Calculated properties

formula & case & method & remark & NQCC C_Q for ¹⁷O [MHz] \\
\hline
low-density amorphous InGaZnO$_4$ (5.53 g/cm³) & O atom (bonded to 1 In and 2 Zn; 3.51 Å from the defect) at interstitial H (charge -1; as a hydroxyl; nearest metals Zn at 2.3 Å, In at 2.5 Å, In at 2.6 Å, In at 3.0 Å and Ga at 3.5 Å) & LAK on r²SCAN geometries & such values missed their lab check; a learned potential made the glass; metals trap two of the electrons, and in HSE06 such forms are almost never as stable as charge +1; includes a lasting rearrangement of the glass & 3.66 \\